Simulation summary

When electrons in InIrSe3 [R-3] is calculated with HSE06 + spin-orbit coupling, the Seebeck coefficient at 300 K (doping 1e+18 per cm³) is -252 μV/K, the Seebeck coefficient at 300 K (doping 1e+19 per cm³) is -95 μV/K and the Seebeck coefficient at 300 K (doping 1e+20 per cm³) is -33 μV/K.
We ran r²SCAN + spin-orbit coupling on holes in the valence band of BaO10Sc2Si3 [P21/m, #11] (remark: The holes are so heavy that they may hop rather than move in bands, which the calculation assumes) and found that its Seebeck coefficient at 300 K (doping 1e+18 per cm³) is 703 μV/K, its Seebeck coefficient at 300 K (doping 1e+19 per cm³) is 505 μV/K, its Seebeck coefficient at 300 K (doping 1e+20 per cm³) is 309 μV/K and its Seebeck coefficient at 300 K (doping 1e+21 per cm³) is 126 μV/K.
When holes in the valence band of As2K2Ni [Cmcm, #63] is calculated with r²SCAN + spin-orbit coupling (remark: The undoped crystal's own electrons and holes change the coefficient by 10 μV/K or more up to 10¹⁸ per cm³ at 300 K, up to 10²⁰ at 600 K and up to 10²⁰ at 900 K, and the second set's often at heavier doping and lower temperature too. Those values, of which some even have their sign reversed, hang on the gap, and on giving electrons and holes the same relaxation time. r2SCAN usually makes a gap too narrow. HSE06 gives these bands a gap of 1.41 eV), the Seebeck coefficient at 300 K (doping 1e+18 per cm³) is 529 μV/K, the Seebeck coefficient at 300 K (doping 1e+19 per cm³) is 490 μV/K, the Seebeck coefficient at 300 K (doping 1e+20 per cm³) is 292 μV/K and the Seebeck coefficient at 300 K (doping 1e+21 per cm³) is 77 μV/K.
We ran r²SCAN + spin-orbit coupling on CB electrons in praseodymium monophosphide [Fm-3m, #225] (remark: The undoped crystal's own electrons and holes change the coefficient by 10 μV/K or more up to 10²⁰ per cm³ at 300 K, up to 10²⁰ at 600 K and up to 10²⁰ at 900 K, and the second set's often at heavier doping and lower temperature too. Those values hang on the overlap, and on giving electrons and holes the same relaxation time. r2SCAN can close a real gap. In the DFT code and without spin-orbit coupling, HSE06 gives these bands no gap) and found that its Seebeck coefficient at 300 K (doping 1e+18 per cm³) is -4 μV/K, its Seebeck coefficient at 300 K (doping 1e+19 per cm³) is -5 μV/K, its Seebeck coefficient at 300 K (doping 1e+20 per cm³) is -8 μV/K and its Seebeck coefficient at 300 K (doping 1e+21 per cm³) is -18 μV/K.